Relaxed structures from a DFT study of Cr on W's site in free-standing monolayer 2H-WTe2

They can include metastable forms and reference structures, such as a clean host or a free molecule. Learned potentials proposed many of the starting structures, and made any amorphous part.

A slab (CrTe72W35, charge +2, net moment 2 μB), relaxed in r2SCAN+rVV10:
108
Lattice="21.2283 0 0 -10.6142 18.3843 0 0 0 20" pbc="T T F"
Te 3.541 2.044 8.181
Te 7.079 2.042 8.207
Te 10.615 2.043 8.186
Te 14.154 2.041 8.206
Te 17.695 2.041 8.185
Te -1.768 5.128 8.169
Te 1.771 5.126 8.177
Te 5.308 5.109 8.207
Te 8.847 5.107 8.196
Te 12.385 5.107 8.203
Te 15.924 5.108 8.207
Te -3.54 8.174 8.203
Te 0.002 8.174 8.213
Te 3.542 8.175 8.195
Te 7.078 8.17 8.187
Te 10.616 8.171 8.201
Te 14.153 8.171 8.183
Te -5.304 11.231 8.201
Te -1.764 11.237 8.187
Te 1.766 11.237 8.19
Te 5.308 11.23 8.2
Te 8.845 11.236 8.206
Te 12.386 11.235 8.207
Te -7.058 14.289 8.172
Te -3.534 14.299 8.213
Te 0.001 14.294 8.189
Te 3.538 14.298 8.215
Te 7.058 14.288 8.169
Te 10.616 14.301 8.184
Te -5.29 17.355 8.178
Te -1.764 17.363 8.196
Te 1.766 17.365 8.202
Te 5.288 17.351 8.166
Te 0.001 2.04 8.261
Te -8.849 17.365 8.257
Te 8.846 17.363 8.27
Cr 0.011 0.003 10
W 3.606 0.018 9.999
W 10.611 0.014 10
W 17.602 0.011 10
W 1.822 3.116 9.999
W 5.291 3.055 9.999
W 8.86 3.064 10
W 12.373 3.057 10
W 15.94 3.053 10
W 19.413 3.129 10
W -3.519 6.123 10
W -0.004 6.105 10
W 3.526 6.134 9.999
W 7.084 6.139 9.999
W 10.611 6.127 10
W 14.154 6.145 10
W -1.775 9.21 10
W 1.783 9.206 10
W 5.317 9.184 9.999
W 8.837 9.186 10
W 12.398 9.183 10
W 15.906 9.184 10
W -3.526 12.241 10
W 3.533 12.239 10
W -7.069 12.272 10
W -0.001 12.256 10
W 7.071 12.274 10
W 10.615 12.277 10
W 8.815 15.238 10
W -5.326 15.328 10
W -1.75 15.323 10
W 1.752 15.321 10
W 5.332 15.336 10
W 12.412 15.252 10
W -3.539 18.371 10
W 3.555 18.37 10
Te 0.001 2.04 11.738
Te -8.849 17.366 11.742
Te 8.847 17.363 11.73
Te 3.541 2.044 11.818
Te 7.079 2.042 11.792
Te 10.615 2.043 11.813
Te 14.154 2.041 11.794
Te 17.695 2.041 11.815
Te -1.768 5.129 11.831
Te 1.771 5.126 11.822
Te 5.308 5.109 11.792
Te 8.846 5.107 11.803
Te 12.384 5.107 11.797
Te 15.924 5.108 11.793
Te -3.54 8.174 11.798
Te 0.002 8.173 11.787
Te 3.542 8.175 11.804
Te 7.078 8.17 11.812
Te 10.616 8.171 11.799
Te 14.153 8.171 11.817
Te -5.304 11.232 11.799
Te -1.764 11.237 11.813
Te 1.766 11.237 11.81
Te 5.308 11.23 11.799
Te 8.845 11.236 11.793
Te 12.386 11.235 11.793
Te -7.058 14.289 11.827
Te -3.534 14.299 11.787
Te 0.001 14.294 11.811
Te 3.538 14.298 11.785
Te 7.058 14.288 11.831
Te 10.616 14.301 11.816
Te -5.29 17.355 11.821
Te -1.764 17.363 11.804
Te 1.766 17.365 11.797
Te 5.289 17.351 11.834

A slab (CrTe72W35, charge +2, net moment 4 μB), relaxed in r2SCAN+rVV10:
108
Lattice="21.2283 0 0 -10.6142 18.3843 0 0 0 20" pbc="T T F"
Te 1.78 5.145 8.145
Te -5.269 17.353 8.144
Te 7.093 2.042 8.214
Te 10.619 2.047 8.187
Te 14.157 2.039 8.204
Te 17.703 2.029 8.174
Te 3.564 2.058 8.179
Te -1.759 5.121 8.161
Te 5.315 5.122 8.213
Te 8.852 5.111 8.188
Te 12.388 5.109 8.207
Te 15.93 5.101 8.219
Te -3.542 8.171 8.205
Te 0 8.167 8.229
Te 3.544 8.176 8.192
Te 7.082 8.173 8.188
Te 10.618 8.174 8.207
Te 14.154 8.172 8.172
Te -5.31 11.232 8.206
Te -1.767 11.236 8.176
Te 1.758 11.234 8.191
Te 5.3 11.225 8.206
Te 8.843 11.241 8.203
Te 12.382 11.245 8.219
Te -7.058 14.3 8.158
Te -3.542 14.301 8.23
Te -0.007 14.29 8.19
Te 3.524 14.292 8.21
Te 7.036 14.27 8.166
Te 10.608 14.318 8.178
Te 5.263 17.344 8.169
Te 8.781 17.326 8.244
Te -1.762 17.367 8.191
Te 1.756 17.362 8.204
Te 0.029 2.036 8.308
Te -8.835 17.391 8.309
W 3.706 0.037 10
W 10.605 0.015 10
W 17.579 0.005 10
W 15.955 3.029 10
W 5.306 3.065 10
W 8.871 3.077 10
W 12.382 3.053 10
W 19.389 3.139 10
W 1.884 3.191 10
W -3.5 6.116 10
W 0.011 6.075 10
W 3.512 6.139 10
W 7.099 6.144 10.001
W 10.608 6.124 10.001
W 14.156 6.158 10
W -1.786 9.222 10
W 1.793 9.205 10
W 5.315 9.176 10.001
W 8.835 9.199 10.001
W 12.411 9.18 10
W 15.895 9.177 10
W -3.522 12.226 10
W -0.014 12.249 10
W 3.521 12.242 10.001
W -7.068 12.298 10
W 7.07 12.268 10.001
W 10.599 12.3 10
W 8.787 15.221 10
W 12.419 15.222 10
W -1.745 15.336 10
W 1.747 15.314 10.001
W 5.315 15.323 10.001
W -5.351 15.357 10
Cr 10.491 18.314 10
W -3.543 18.355 10
W 3.543 18.373 10
Te 0.029 2.036 11.692
Te -8.835 17.391 11.692
Te 7.092 2.042 11.786
Te 10.619 2.047 11.814
Te 14.157 2.039 11.797
Te 17.703 2.029 11.826
Te 3.564 2.058 11.821
Te -1.759 5.121 11.839
Te 5.314 5.122 11.787
Te 8.852 5.111 11.812
Te 12.388 5.109 11.794
Te 15.93 5.101 11.782
Te -3.542 8.171 11.795
Te -0.001 8.167 11.772
Te 3.544 8.175 11.809
Te 7.082 8.173 11.813
Te 10.618 8.174 11.794
Te 14.154 8.172 11.829
Te -5.31 11.232 11.795
Te -1.768 11.236 11.824
Te 1.758 11.234 11.81
Te 5.3 11.225 11.796
Te 8.844 11.241 11.798
Te 12.382 11.245 11.782
Te -7.058 14.3 11.842
Te -3.542 14.301 11.77
Te -0.007 14.29 11.811
Te 3.524 14.292 11.792
Te 7.036 14.27 11.835
Te 10.609 14.318 11.823
Te 5.263 17.344 11.831
Te 8.781 17.326 11.756
Te -1.762 17.367 11.809
Te 1.756 17.362 11.797
Te 1.78 5.144 11.855
Te -5.27 17.353 11.856

A slab (CrTe72W35), relaxed in r2SCAN+rVV10:
108
Lattice="21.2283 0 0 -10.6142 18.3843 0 0 0 20" pbc="T T F"
Te 3.541 2.043 8.194
Te 7.078 2.042 8.206
Te 10.617 2.045 8.198
Te 14.154 2.041 8.204
Te 17.691 2.044 8.195
Te -1.767 5.122 8.182
Te 1.769 5.121 8.183
Te 5.306 5.108 8.206
Te 8.847 5.108 8.2
Te 12.386 5.107 8.201
Te 15.926 5.109 8.206
Te -3.539 8.174 8.2
Te 0 8.172 8.21
Te 3.539 8.172 8.2
Te 7.077 8.171 8.197
Te 10.614 8.173 8.201
Te 14.152 8.171 8.196
Te -5.305 11.233 8.201
Te -1.768 11.237 8.196
Te 1.765 11.236 8.196
Te 5.302 11.232 8.2
Te 8.841 11.237 8.204
Te 12.385 11.236 8.205
Te -7.061 14.292 8.183
Te -3.536 14.3 8.21
Te -0.001 14.298 8.197
Te 3.534 14.297 8.208
Te 7.06 14.291 8.183
Te 10.615 14.296 8.195
Te -5.291 17.356 8.184
Te -1.765 17.366 8.201
Te 1.766 17.364 8.2
Te 5.294 17.355 8.184
Te 0.003 2.027 8.261
Te -8.854 17.368 8.258
Te 8.859 17.369 8.26
W 3.6 0.008 10.001
W 10.615 0.006 10
W 17.634 0.008 10
W 1.809 3.111 10.001
W 5.301 3.06 10
W 8.851 3.065 10
W 12.383 3.063 9.999
W 15.929 3.06 10
W 19.425 3.112 10
W -3.524 6.133 10
W 0.002 6.115 10
W 3.528 6.131 10
W 7.079 6.133 9.999
W 10.616 6.129 9.999
W 14.153 6.134 9.999
W -1.775 9.201 9.999
W 1.775 9.2 9.999
W 5.311 9.189 9.999
W 8.841 9.191 9.999
W 12.388 9.19 9.999
W 15.917 9.19 9.999
W -3.533 12.249 10
W 3.531 12.248 9.999
W -7.068 12.264 10
W -0.001 12.256 9.999
W 7.065 12.262 9.999
W 10.612 12.262 9.999
W -5.316 15.327 10
W -1.761 15.325 10
W 1.759 15.322 9.999
W 5.313 15.324 9.999
W 8.822 15.264 9.999
W 12.407 15.265 10
Cr -10.611 18.382 10.003
W -3.538 18.377 10
W 3.54 18.375 9.999
Te 0.002 2.028 11.741
Te -8.853 17.368 11.744
Te 8.858 17.369 11.742
Te 3.542 2.043 11.808
Te 7.079 2.042 11.795
Te 10.617 2.045 11.801
Te 14.154 2.041 11.795
Te 17.691 2.043 11.805
Te -1.767 5.123 11.818
Te 1.77 5.122 11.818
Te 5.307 5.109 11.793
Te 8.847 5.108 11.798
Te 12.386 5.108 11.797
Te 15.925 5.109 11.793
Te -3.539 8.174 11.799
Te 0 8.172 11.789
Te 3.54 8.173 11.799
Te 7.077 8.171 11.802
Te 10.614 8.173 11.796
Te 14.152 8.171 11.802
Te -5.305 11.233 11.798
Te -1.767 11.237 11.803
Te 1.765 11.236 11.803
Te 5.303 11.232 11.798
Te 8.841 11.236 11.794
Te 12.385 11.236 11.793
Te -7.061 14.291 11.817
Te -3.536 14.299 11.79
Te -0.001 14.297 11.802
Te 3.534 14.298 11.791
Te 7.06 14.291 11.815
Te 10.614 14.296 11.804
Te -5.291 17.356 11.818
Te -1.764 17.366 11.799
Te 1.767 17.364 11.798
Te 5.294 17.354 11.815

A slab (CrTe72W35, net moment 2 μB), relaxed in r2SCAN+rVV10:
108
Lattice="21.2283 0 0 -10.6142 18.3843 0 0 0 20" pbc="T T F"
Te -1.772 5.14 8.141
Te 5.278 17.35 8.142
Te 3.542 2.031 8.19
Te 7.08 2.04 8.2
Te 10.609 2.044 8.198
Te 14.143 2.039 8.21
Te 17.674 2.054 8.198
Te 1.762 5.111 8.183
Te 5.3 5.103 8.216
Te 8.843 5.109 8.201
Te 12.38 5.11 8.202
Te 15.921 5.118 8.21
Te -3.54 8.173 8.205
Te 0.005 8.165 8.222
Te 3.542 8.172 8.197
Te 7.076 8.172 8.197
Te 10.612 8.174 8.202
Te 14.149 8.176 8.197
Te -5.296 11.231 8.199
Te -1.761 11.234 8.196
Te 1.771 11.235 8.195
Te 5.309 11.232 8.198
Te 8.846 11.244 8.215
Te 12.388 11.234 8.2
Te -7.054 14.282 8.198
Te -3.525 14.292 8.203
Te 0.006 14.293 8.196
Te 3.546 14.299 8.222
Te 7.069 14.304 8.182
Te 10.627 14.303 8.191
Te -8.805 17.341 8.195
Te -5.281 17.354 8.199
Te -1.759 17.357 8.198
Te 1.767 17.365 8.205
Te -0.026 2.011 8.308
Te 8.86 17.403 8.308
W 10.612 0.005 10
W 17.534 0.015 10
W 5.303 3.041 10
W 1.828 3.108 10
W 8.845 3.066 10
W 12.371 3.064 10
W 15.916 3.068 10
W 19.369 3.194 10
W -3.506 6.123 10
W -0.021 6.088 10
W 3.514 6.137 10
W 7.079 6.136 10
W 10.611 6.13 10
W 14.146 6.141 10
W -1.776 9.203 10
W 1.788 9.201 10
W 5.311 9.19 10
W 8.84 9.188 10
W 12.383 9.194 10
W 15.916 9.192 10
W -7.064 12.243 10
W -3.525 12.248 10
W 3.54 12.237 10
W 0.006 12.253 10
W 7.058 12.275 10
W 10.633 12.272 10
W 8.836 15.25 10
W -8.82 15.294 10
W -5.293 15.312 10.001
W -1.755 15.316 10
W 1.758 15.323 10
W 5.332 15.359 10
Cr -10.446 18.288 10.001
W -7.04 18.378 10.001
W -3.519 18.381 10
W 3.559 18.361 10
Te -0.026 2.012 11.691
Te 8.86 17.402 11.692
Te 3.542 2.032 11.81
Te 7.08 2.04 11.8
Te 10.609 2.044 11.803
Te 14.143 2.039 11.791
Te 17.674 2.053 11.802
Te 1.762 5.111 11.817
Te 5.3 5.103 11.784
Te 8.843 5.109 11.8
Te 12.38 5.11 11.798
Te 15.921 5.118 11.79
Te -3.54 8.173 11.796
Te 0.005 8.165 11.778
Te 3.542 8.172 11.804
Te 7.076 8.172 11.804
Te 10.612 8.174 11.799
Te 14.149 8.176 11.804
Te -5.296 11.231 11.802
Te -1.76 11.234 11.805
Te 1.771 11.234 11.806
Te 5.309 11.232 11.803
Te 8.846 11.245 11.785
Te 12.388 11.234 11.801
Te -7.055 14.282 11.803
Te -3.524 14.292 11.798
Te 0.006 14.293 11.804
Te 3.546 14.299 11.778
Te 7.07 14.304 11.817
Te 10.626 14.304 11.808
Te -8.805 17.341 11.807
Te -5.281 17.354 11.802
Te -1.759 17.357 11.803
Te 1.767 17.365 11.796
Te -1.771 5.14 11.859
Te 5.278 17.35 11.858

A slab (CrTe72W35, net moment 4 μB), relaxed in r2SCAN+rVV10:
108
Lattice="21.2283 0 0 -10.6142 18.3843 0 0 0 20" pbc="T T F"
Te -1.765 5.146 8.136
Te 1.766 5.143 8.141
Te -5.256 17.341 8.138
Te 5.255 17.339 8.137
Te 3.545 2.037 8.212
Te 7.081 2.04 8.214
Te 10.615 2.047 8.184
Te 14.15 2.04 8.213
Te 17.688 2.033 8.218
Te 5.301 5.116 8.202
Te 8.845 5.11 8.206
Te 12.386 5.11 8.208
Te 15.93 5.116 8.201
Te -3.543 8.174 8.209
Te 0.001 8.166 8.223
Te 3.544 8.174 8.207
Te 7.079 8.175 8.199
Te 10.615 8.174 8.192
Te 14.151 8.175 8.198
Te -5.3 11.23 8.186
Te -1.764 11.236 8.194
Te 1.764 11.236 8.195
Te 5.3 11.229 8.186
Te 8.843 11.239 8.212
Te 12.386 11.24 8.214
Te -7.057 14.289 8.197
Te -3.532 14.292 8.221
Te 0 14.292 8.185
Te 3.533 14.291 8.219
Te 7.057 14.287 8.198
Te 10.614 14.305 8.178
Te -1.759 17.362 8.206
Te 1.76 17.363 8.208
Te 8.79 17.357 8.248
Te -0.002 2.003 8.341
Te -8.793 17.36 8.255
W 10.614 0.024 9.999
W 5.307 3.077 10
W 8.866 3.059 9.999
W 12.366 3.057 9.999
W 15.922 3.078 10
W -1.838 3.22 10
W 1.843 3.209 10
W -3.508 6.12 10
W -0.001 6.083 10
W 3.509 6.121 10
W 7.069 6.136 9.999
W 10.614 6.142 9.999
W 14.164 6.137 9.999
W -5.317 9.206 9.999
W -1.777 9.206 10
W 1.78 9.204 9.999
W 5.316 9.203 9.999
W 8.852 9.185 9.999
W 12.379 9.184 9.999
W -3.538 12.23 10
W 3.539 12.231 9.999
W 7.046 12.246 9.999
W -7.044 12.25 10
W -0.001 12.263 9.999
W 10.613 12.287 9.999
W -1.742 15.314 10
W 1.744 15.312 9.999
W 8.837 15.258 9.999
W 12.392 15.255 10
W -5.309 15.357 10
W 5.307 15.356 9.999
Cr 10.609 18.193 10
W -6.908 18.364 10
W -3.553 18.355 10
W 3.557 18.357 10
W 6.911 18.353 10
Te -0.002 2.003 11.66
Te -8.793 17.36 11.746
Te 3.545 2.037 11.788
Te 7.082 2.04 11.785
Te 10.615 2.047 11.815
Te 14.15 2.04 11.786
Te 17.688 2.033 11.782
Te 5.301 5.116 11.798
Te 8.845 5.11 11.792
Te 12.386 5.11 11.791
Te 15.929 5.116 11.799
Te -3.543 8.175 11.791
Te 0.001 8.166 11.777
Te 3.544 8.174 11.792
Te 7.079 8.175 11.8
Te 10.615 8.174 11.807
Te 14.151 8.175 11.801
Te -5.3 11.23 11.813
Te -1.764 11.236 11.805
Te 1.764 11.236 11.804
Te 5.3 11.229 11.813
Te 8.843 11.239 11.787
Te 12.386 11.24 11.785
Te -7.057 14.289 11.803
Te -3.532 14.292 11.779
Te 0.001 14.292 11.814
Te 3.533 14.291 11.78
Te 7.057 14.287 11.8
Te 10.614 14.305 11.821
Te -1.759 17.362 11.793
Te 1.76 17.362 11.791
Te 8.79 17.357 11.751
Te -1.765 5.147 11.864
Te 1.766 5.143 11.859
Te -5.256 17.341 11.862
Te 5.255 17.339 11.862

A slab (CrTe72W35, charge +1, net moment 1 μB), relaxed in r2SCAN+rVV10:
108
Lattice="21.2283 0 0 -10.6142 18.3843 0 0 0 20" pbc="T T F"
Te 3.546 2.046 8.186
Te 7.083 2.042 8.204
Te 10.615 2.042 8.192
Te 14.156 2.04 8.204
Te 17.701 2.038 8.198
Te -1.765 5.133 8.164
Te 1.773 5.128 8.183
Te 5.308 5.108 8.207
Te 8.848 5.107 8.198
Te 12.387 5.106 8.206
Te 15.927 5.106 8.206
Te -3.538 8.172 8.207
Te 0.003 8.173 8.212
Te 3.545 8.176 8.195
Te 7.081 8.17 8.197
Te 10.616 8.169 8.198
Te 14.153 8.172 8.191
Te -5.303 11.232 8.198
Te -1.765 11.238 8.192
Te 1.77 11.236 8.198
Te 5.307 11.229 8.195
Te 8.846 11.235 8.207
Te 12.389 11.231 8.205
Te -7.065 14.293 8.189
Te -3.533 14.297 8.208
Te 0 14.295 8.192
Te 3.539 14.297 8.211
Te 7.063 14.288 8.185
Te 10.617 14.292 8.185
Te 5.288 17.349 8.165
Te -8.858 17.373 8.248
Te -5.295 17.358 8.188
Te -1.765 17.363 8.198
Te 1.77 17.364 8.207
Te 0.002 2.04 8.267
Te 8.851 17.366 8.265
W 3.584 0.016 10
W 10.612 0.009 10
W -1.806 3.146 10
W 1.824 3.115 10
W 5.304 3.055 10
W 8.857 3.066 10
W 12.379 3.053 10
W 15.936 3.055 10
W -3.516 6.116 10
W -0.007 6.108 10
W 3.531 6.14 10
W 7.082 6.131 10
W 10.614 6.129 10
W 14.16 6.139 10
W -1.771 9.208 10
W 1.783 9.197 10
W 5.314 9.19 10
W 8.848 9.188 10
W 12.388 9.182 10
W 15.913 9.19 10
W -3.532 12.246 10
W 3.542 12.245 10
W -7.066 12.259 10
W 0 12.257 10
W 7.064 12.257 10
W 10.621 12.266 10
W -5.31 15.324 10
W -1.756 15.322 10
W 1.757 15.315 10
W 5.319 15.338 10
W 8.834 15.253 9.999
W 12.39 15.276 10
Cr -10.599 18.376 10
W -3.536 18.377 10
W 3.561 18.375 10
W 6.991 18.377 10
Te 0.002 2.04 11.733
Te 8.851 17.366 11.735
Te 3.546 2.046 11.814
Te 7.083 2.042 11.796
Te 10.615 2.042 11.808
Te 14.156 2.04 11.795
Te 17.701 2.038 11.802
Te -1.765 5.133 11.836
Te 1.773 5.128 11.817
Te 5.308 5.108 11.793
Te 8.848 5.107 11.802
Te 12.387 5.106 11.794
Te 15.927 5.106 11.794
Te -3.538 8.172 11.794
Te 0.003 8.173 11.788
Te 3.545 8.176 11.805
Te 7.081 8.17 11.803
Te 10.616 8.169 11.802
Te 14.153 8.172 11.808
Te -5.303 11.232 11.802
Te -1.765 11.238 11.808
Te 1.77 11.236 11.802
Te 5.307 11.229 11.805
Te 8.846 11.235 11.793
Te 12.388 11.231 11.795
Te -7.065 14.293 11.811
Te -3.533 14.297 11.793
Te 0 14.295 11.808
Te 3.539 14.297 11.789
Te 7.063 14.288 11.814
Te 10.616 14.292 11.815
Te 5.288 17.349 11.835
Te -8.859 17.373 11.752
Te -5.295 17.358 11.812
Te -1.765 17.363 11.802
Te 1.77 17.364 11.793

A slab (CrTe72W35, charge +1, net moment 3 μB), relaxed in r2SCAN+rVV10:
108
Lattice="21.2283 0 0 -10.6142 18.3843 0 0 0 20" pbc="T T F"
Te -1.774 5.138 8.143
Te 5.275 17.353 8.145
Te 3.539 2.031 8.186
Te 7.077 2.042 8.204
Te 10.609 2.047 8.195
Te 14.14 2.04 8.206
Te 17.667 2.058 8.188
Te 1.761 5.111 8.181
Te 5.301 5.106 8.215
Te 8.841 5.109 8.196
Te 12.377 5.112 8.201
Te 15.917 5.12 8.213
Te -3.543 8.175 8.203
Te 0.003 8.167 8.224
Te 3.539 8.171 8.194
Te 7.073 8.173 8.193
Te 10.611 8.176 8.205
Te 14.148 8.175 8.187
Te -5.298 11.23 8.201
Te -1.761 11.234 8.188
Te 1.767 11.236 8.19
Te 5.31 11.235 8.204
Te 8.844 11.245 8.208
Te 12.384 11.239 8.206
Te -7.046 14.278 8.18
Te -3.526 14.294 8.209
Te 0.005 14.294 8.195
Te 3.543 14.301 8.22
Te 7.062 14.303 8.171
Te 10.626 14.313 8.192
Te -8.795 17.334 8.203
Te -5.275 17.353 8.191
Te -1.758 17.359 8.192
Te 1.762 17.368 8.203
Te -0.029 2.013 8.304
Te 8.854 17.4 8.31
W 10.605 0.008 10
W 17.531 0.03 10
W 5.293 3.046 10
W 1.825 3.107 10
W 8.846 3.068 10
W 12.371 3.066 10
W 15.914 3.064 10
W 19.358 3.185 10
W -3.506 6.127 10
W -0.021 6.086 10
W 3.512 6.134 10
W 7.083 6.139 10
W 10.604 6.128 10
W 14.14 6.149 10
W -1.781 9.208 10
W 1.792 9.207 10
W 5.307 9.185 10
W 8.833 9.194 10
W 12.394 9.191 10
W 15.905 9.188 10
W -3.519 12.243 10
W 3.531 12.239 10
W -7.064 12.258 10
W 0.001 12.252 10
W 7.072 12.286 10
W 10.617 12.281 10
W 8.817 15.241 10
W -8.797 15.272 10
W -5.31 15.317 10
W -1.752 15.322 10
W 1.758 15.326 10
W 5.335 15.355 10
Cr -10.447 18.296 10
W -7.022 18.38 10
W -3.517 18.376 10
W 3.553 18.364 10
Te -0.029 2.013 11.696
Te 8.854 17.4 11.69
Te 3.539 2.031 11.814
Te 7.077 2.042 11.796
Te 10.608 2.047 11.805
Te 14.14 2.04 11.794
Te 17.668 2.058 11.812
Te 1.761 5.111 11.819
Te 5.301 5.106 11.785
Te 8.841 5.109 11.804
Te 12.377 5.112 11.799
Te 15.917 5.12 11.787
Te -3.543 8.175 11.797
Te 0.003 8.167 11.776
Te 3.539 8.171 11.807
Te 7.073 8.173 11.807
Te 10.611 8.176 11.795
Te 14.148 8.175 11.814
Te -5.298 11.23 11.799
Te -1.761 11.234 11.812
Te 1.767 11.236 11.81
Te 5.31 11.235 11.796
Te 8.844 11.245 11.792
Te 12.384 11.239 11.794
Te -7.046 14.278 11.82
Te -3.526 14.294 11.791
Te 0.005 14.294 11.805
Te 3.543 14.301 11.781
Te 7.063 14.303 11.83
Te 10.626 14.313 11.809
Te -8.794 17.334 11.797
Te -5.275 17.353 11.809
Te -1.759 17.359 11.808
Te 1.762 17.368 11.797
Te -1.774 5.138 11.857
Te 5.275 17.353 11.855

A slab (CrTe72W35, charge +1, net moment 5 μB), relaxed in r2SCAN+rVV10:
108
Lattice="21.2283 0 0 -10.6142 18.3843 0 0 0 20" pbc="T T F"
Te 1.771 5.146 8.148
Te -1.767 5.157 8.132
Te -7.032 14.276 8.135
Te -5.269 17.345 8.147
Te 5.251 17.336 8.149
Te 7.086 2.04 8.212
Te 10.618 2.049 8.186
Te 14.156 2.042 8.21
Te 17.705 2.031 8.217
Te 3.554 2.052 8.187
Te 5.309 5.118 8.211
Te 8.85 5.11 8.201
Te 12.389 5.108 8.204
Te 15.932 5.116 8.207
Te -3.54 8.178 8.204
Te 0.004 8.172 8.229
Te 3.546 8.176 8.2
Te 7.083 8.172 8.186
Te 10.618 8.175 8.204
Te 14.153 8.171 8.187
Te -5.302 11.23 8.204
Te -1.761 11.239 8.185
Te 1.762 11.237 8.187
Te 5.304 11.223 8.204
Te 8.847 11.24 8.209
Te 12.395 11.241 8.208
Te -3.534 14.302 8.229
Te -0.001 14.292 8.187
Te 3.527 14.293 8.221
Te 7.027 14.266 8.153
Te 10.613 14.321 8.214
Te 8.761 17.318 8.237
Te -1.76 17.368 8.199
Te 1.757 17.366 8.204
Te 0.006 2.045 8.317
Te -8.827 17.364 8.309
W 3.706 0.026 10
W 10.611 0.022 10
W 5.304 3.065 10
W 8.866 3.064 10
W 12.375 3.057 10
W 15.933 3.07 10
W -1.821 3.232 10
W 1.872 3.195 10
W -3.5 6.124 10
W -0.004 6.08 10
W 3.509 6.131 10
W 7.085 6.146 10
W 10.618 6.131 10
W 14.159 6.143 10
W -1.781 9.218 10
W 1.791 9.214 10
W 5.325 9.18 10
W 8.836 9.19 10
W 12.399 9.191 10
W 15.907 9.185 10
W -3.522 12.233 10
W 3.524 12.232 10
W -7.06 12.291 10
W -0.001 12.256 10
W 7.064 12.276 10
W 10.623 12.269 10
W -8.731 15.198 10
W 8.745 15.216 10
W -5.349 15.342 10
W -1.739 15.33 10
W 1.741 15.32 10
W 5.328 15.335 10
W 6.927 18.347 10
Cr 10.511 18.304 10
W -3.549 18.357 10
W 3.549 18.363 10
Te 0.006 2.045 11.683
Te -8.827 17.364 11.691
Te 7.086 2.04 11.788
Te 10.618 2.049 11.814
Te 14.156 2.042 11.79
Te 17.705 2.031 11.783
Te 3.554 2.052 11.813
Te 5.309 5.118 11.789
Te 8.85 5.11 11.799
Te 12.389 5.108 11.796
Te 15.932 5.116 11.793
Te -3.54 8.178 11.796
Te 0.004 8.172 11.771
Te 3.546 8.176 11.8
Te 7.083 8.172 11.814
Te 10.618 8.175 11.796
Te 14.153 8.172 11.813
Te -5.302 11.23 11.796
Te -1.761 11.239 11.815
Te 1.762 11.237 11.813
Te 5.304 11.223 11.797
Te 8.847 11.24 11.791
Te 12.395 11.241 11.792
Te -3.534 14.302 11.771
Te -0.002 14.292 11.813
Te 3.527 14.293 11.779
Te 7.027 14.266 11.847
Te 10.613 14.321 11.785
Te 8.761 17.318 11.763
Te -1.76 17.368 11.801
Te 1.757 17.366 11.796
Te 1.771 5.146 11.852
Te -1.767 5.157 11.868
Te -7.032 14.276 11.864
Te -5.269 17.345 11.852
Te 5.251 17.336 11.851

A slab (CrTe72W35, charge +1, net moment 1 μB), relaxed in HSE06:
108
Lattice="21.1208 0 0 -10.5604 18.2912 0 0 0 20" pbc="T T F"
Te -1.759 5.127 8.145
Te 5.241 17.251 8.145
Te 3.531 2.037 8.192
Te 7.048 2.033 8.21
Te 10.56 2.035 8.189
Te 14.085 2.026 8.205
Te 17.621 2.021 8.223
Te 1.764 5.119 8.185
Te 5.28 5.087 8.209
Te 8.802 5.082 8.198
Te 12.324 5.079 8.216
Te 15.849 5.081 8.206
Te -3.525 8.134 8.218
Te 0.002 8.137 8.216
Te 3.526 8.14 8.194
Te 7.043 8.128 8.202
Te 10.561 8.128 8.198
Te 14.078 8.129 8.189
Te -5.279 11.176 8.199
Te -1.76 11.184 8.19
Te 1.754 11.182 8.202
Te 5.274 11.168 8.194
Te 8.796 11.175 8.208
Te 12.324 11.171 8.21
Te -7.028 14.216 8.186
Te -3.519 14.226 8.216
Te -0.006 14.223 8.191
Te 3.514 14.221 8.216
Te 7.01 14.204 8.185
Te 10.562 14.215 8.191
Te -8.799 17.275 8.236
Te -5.265 17.27 8.186
Te -1.758 17.275 8.198
Te 1.754 17.277 8.218
Te 0.007 2.063 8.269
Te 8.777 17.254 8.269
W 3.575 0.013 10
W 10.547 0.019 10
W 5.277 3.046 10
W 12.317 3.027 10
W 15.844 3.046 10
W 1.825 3.122 10
W 8.817 3.053 10
W -1.782 3.182 10
W -3.49 6.074 10
W -0.023 6.079 10
W 3.514 6.12 10
W 7.046 6.098 10
W 10.553 6.101 10
W 14.097 6.112 10
W 5.281 9.145 10
W 8.803 9.141 10
W 12.325 9.129 10
W 15.818 9.148 10
W -1.76 9.169 10
W 1.776 9.151 10
W -7.029 12.198 10
W -3.516 12.179 10
W -0.01 12.2 10
W 3.523 12.179 10
W 7.018 12.188 10
W 10.561 12.199 10
W -1.745 15.247 10
W 1.74 15.231 10
W 8.77 15.15 10
W 12.336 15.189 10
W -5.295 15.251 10
W 5.284 15.271 10
W 6.913 18.244 10
Cr -10.541 18.281 10
W -3.517 18.28 10
W 3.555 18.278 10
Te 0.006 2.063 11.732
Te 8.777 17.255 11.731
Te 3.531 2.037 11.808
Te 7.048 2.033 11.789
Te 10.559 2.035 11.81
Te 14.084 2.026 11.795
Te 17.621 2.021 11.777
Te 1.764 5.119 11.815
Te 5.28 5.087 11.791
Te 8.802 5.082 11.801
Te 12.324 5.079 11.784
Te 15.849 5.081 11.794
Te -3.525 8.134 11.782
Te 0.002 8.137 11.783
Te 3.526 8.14 11.806
Te 7.043 8.128 11.798
Te 10.561 8.128 11.801
Te 14.078 8.129 11.811
Te -5.279 11.176 11.801
Te -1.76 11.184 11.809
Te 1.754 11.182 11.797
Te 5.274 11.168 11.805
Te 8.796 11.175 11.791
Te 12.324 11.171 11.789
Te -7.028 14.216 11.814
Te -3.519 14.226 11.784
Te -0.006 14.223 11.809
Te 3.514 14.221 11.784
Te 7.01 14.204 11.815
Te 10.562 14.215 11.808
Te -8.799 17.275 11.764
Te -5.265 17.27 11.814
Te -1.758 17.275 11.801
Te 1.754 17.277 11.782
Te -1.759 5.127 11.855
Te 5.241 17.251 11.855
